rVV10 run on RuBr3 (space group P63/mcm), neutral Cu interstitial, 24-atom cell finished: average DOS within approximately ±0.4 eV of the Fermi level = 0.695 states/eV per atom
r2SCAN meta-GGA run on FeNi2W (space group P4/mmm), Mn substituting for Fe, 12.5% Mn finished: average DOS within approximately ±0.4 eV of the Fermi level = 0.741 states/eV per atom